First-principles data

TiSi₇C₈ (space group Cm), Tiᵢ× defect, 64-atom cell, from the pure elements
functional: AM05
remark: doubtful: it includes the strain energy of another functional's geometry
defect formation energy: 3.8 eV

Co₃NiSe₂S₆ (space group C2/m)
functional: HSE
remark: doubtful: it includes the strain energy of another functional's geometry
energy of mixing from Co3NiSe8 and Co3NiS8 in the C2/m structure: 4.890 meV/atom

intermetallic Ag₄CuAl₃(110) surface (space group P2/m), 7.4 Å film
functional: HSE
remark: doubtful: it includes the strain energy of another functional's geometry
surface energy: 0.8 J/m²

MgRh4Zn2In (space group P4/mmm)
functional: r²SCAN
lattice constant a: 4.338 Å
lattice constant c: 6.132 Å